Computed values

Calculations on a free-standing 0.92 nm diameter [100] nanowire of Ru2Al3 (space group I4/mmm) (15 atoms per repeat, as Al9Ru6, 300 K, current along the wire) with RPBE on rescaled r2SCAN geometries (remark: not checked against measurements) yield a ballistic conductance Gb with EF shifted by -0.2 eV of 7.70 G₀, a ballistic conductance Gb with EF shifted by -0.1 eV of 6.42 G₀, a ballistic conductance Gb with EF shifted by +0.1 eV of 6.86 G₀ and a ballistic conductance Gb with EF shifted by +0.2 eV of 6.10 G₀.

Calculations on a free-standing 1.33 nm diameter [110] nanowire of Al3Ti (space group I4/mmm) (D022 structure, 48 atoms per repeat, as Al36Ti12, 300 K, current along the wire) with DFT (r2SCAN) (remark: not checked against measurements; magnetic here, unlike the bulk, perhaps spuriously) yield a ballistic conductance of 4.81 G₀, an area-specific ballistic conductance G_bal/A of 0.269 ×10¹⁵ S/m², a Sharvin conductance per unit area relative to the bulk value of 0.544, a conductivity relative to bulk at the same constant relaxation time of 0.193 and a ratio of majority-spin to total ballistic conductance of 48 %.

With PBEsol on rescaled r2SCAN geometries, we obtain for a freestanding NW (wire axis ∥ [111], D = 0.74 nm) of AlMo3 (space group Pm-3n) (longitudinal transport at 300 K, one 24-atom Al6Mo18 unit per period) (remark: not checked against measurements; functionals differ widely on its moments) a ballistic conductance of 3.80 G₀, an area-specific ballistic conductance G_bal/A of 0.703 ×10¹⁵ S/m², a Sharvin conductance per unit area relative to the bulk value of 1.41 and a conductivity relative to bulk at the same constant relaxation time of 1.15.

Calculations on a free-standing 1.6 nm diameter [2-1-10] nanowire of Al3Ir (space group P63/mmc) (56 atoms per repeat, as Al42Ir14, 300 K, current along the wire) with PBEsol + non-self-consistent spin-orbit coupling on rescaled r2SCAN geometries (remark: not checked against measurements; partly reconstructed from the ideal cut; a slightly lower magnetic state may exist) yield a ballistic conductance of 7.75 G₀, an area-specific ballistic conductance G_bal/A of 0.300 ×10¹⁵ S/m², a Sharvin conductance per unit area relative to the bulk value of 1.12 and a conductivity relative to bulk at the same constant relaxation time of 0.746.

Calculations on a free-standing 2.04 nm diameter [100] nanowire of Ta (space group Im-3m) (60 atoms per repeat, 300 K, current along the wire) with PBEsol on rescaled r2SCAN geometries (remark: not checked against measurements) yield a ballistic conductance Gb with EF shifted by -0.2 eV of 55.8 G₀, a ballistic conductance Gb with EF shifted by -0.1 eV of 53.8 G₀, a ballistic conductance Gb with EF shifted by +0.1 eV of 52.1 G₀ and a ballistic conductance Gb with EF shifted by +0.2 eV of 51.2 G₀.

Calculations on a free-standing 1.66 nm diameter [10-10] nanowire of MoP (space group P-6m2) (84 atoms per repeat, as Mo42P42, 300 K, current along the wire) with RPBE on rescaled r2SCAN geometries (remark: not checked against measurements; functionals differ widely on its moments) yield a ballistic conductance Gb with EF shifted by -0.2 eV of 6.51 G₀, a ballistic conductance Gb with EF shifted by -0.1 eV of 5.80 G₀, a ballistic conductance Gb with EF shifted by +0.1 eV of 4.03 G₀ and a ballistic conductance Gb with EF shifted by +0.2 eV of 3.26 G₀.

Calculations on a freestanding NW (wire axis ∥ [10-10], D = 0.62 nm) of Al3Cu2 (space group P-3m1) (longitudinal transport at 300 K, one 15-atom Al9Cu6 unit per period) with RPBE on rescaled r2SCAN geometries (remark: not checked against measurements; run without spin, though it may be magnetic) yield a ballistic conductance of 3.39 G₀, an area-specific ballistic conductance G_bal/A of 0.823 ×10¹⁵ S/m², a Sharvin conductance per unit area relative to the bulk value of 1.33 and a conductivity relative to bulk at the same constant relaxation time of 0.498.

With DFT (r2SCAN), we obtain for a freestanding NW (wire axis ∥ [0001], D = 0.58 nm) of Ti (titanium) (space group P63/mmc) (7 atoms per unit cell, T = 300 K, transport along the wire axis) (remark: not checked against measurements; partly reconstructed from the ideal cut; a lower magnetic state may have been missed; magnetic here, unlike the bulk, perhaps spuriously) a ballistic conductance Gb with EF shifted by -0.2 eV of 0.975 G₀, a ballistic conductance Gb with EF shifted by -0.1 eV of 0.562 G₀, a ballistic conductance Gb with EF shifted by +0.1 eV of 0.757 G₀ and a ballistic conductance Gb with EF shifted by +0.2 eV of 1.68 G₀.